First-principles data

formula  symmetry  case  theory  strain energy [meV/atom]  average in-plane stress (tensile positive) [GPa]
Ga4PAsSb2  Cm  +1.6% biaxial strain parallel to (001)  SevenNet-0 (machine-learned potential)  2.789  1.077